First-principles data

We ran HSE06+SOC on holes in BiSbTe$_3$ [R3m] and found that its Seebeck coefficient S at T = 900 K and doping concentration 1e+18 cm⁻³ is 19 μV K⁻¹, its Seebeck coefficient S at T = 900 K and doping concentration 1e+19 cm⁻³ is 46 μV K⁻¹, its Seebeck coefficient S at T = 900 K and doping concentration 1e+20 cm⁻³ is 172 μV K⁻¹ and its Seebeck coefficient S at T = 900 K and doping concentration 1e+21 cm⁻³ is 97 μV K⁻¹.

We ran r2SCAN+SOC on conduction electrons in Ni$_2$BaS$_4$ [P2$_1$/m] (remark: The undoped crystal's own electrons and holes change the coefficient by 10 μV/K or more up to 10¹⁸ per cm³ at 600 K and up to 10¹⁹ at 900 K, and the second set's often at heavier doping and lower temperature too. Those values hang on the gap, and on giving electrons and holes the same relaxation time. r2SCAN usually makes a gap too narrow. HSE06 gives these bands a gap of 1.95 eV) and found that its Seebeck coefficient S at T = 900 K and doping concentration 1e+18 cm⁻³ is -345 μV K⁻¹, its Seebeck coefficient S at T = 900 K and doping concentration 1e+19 cm⁻³ is -442 μV K⁻¹, its Seebeck coefficient S at T = 900 K and doping concentration 1e+20 cm⁻³ is -326 μV K⁻¹ and its Seebeck coefficient S at T = 900 K and doping concentration 1e+21 cm⁻³ is -135 μV K⁻¹.

When holes in ordered BeTe$_{0.6}$Se$_{0.4}$ [I-4m2] is calculated with HSE06+SOC, the Seebeck coefficient S at T = 900 K and doping concentration 1e+18 cm⁻³ is 594 μV K⁻¹, the Seebeck coefficient S at T = 900 K and doping concentration 1e+19 cm⁻³ is 398 μV K⁻¹, the Seebeck coefficient S at T = 900 K and doping concentration 1e+20 cm⁻³ is 223 μV K⁻¹ and the Seebeck coefficient S at T = 900 K and doping concentration 1e+21 cm⁻³ is 89 μV K⁻¹.

When holes in MoGaO$_4$F [P4/nmm] is calculated with r2SCAN+SOC, the Seebeck coefficient S at T = 900 K and doping concentration 1e+18 cm⁻³ is 777 μV K⁻¹, the Seebeck coefficient S at T = 900 K and doping concentration 1e+19 cm⁻³ is 579 μV K⁻¹, the Seebeck coefficient S at T = 900 K and doping concentration 1e+20 cm⁻³ is 382 μV K⁻¹ and the Seebeck coefficient S at T = 900 K and doping concentration 1e+21 cm⁻³ is 197 μV K⁻¹.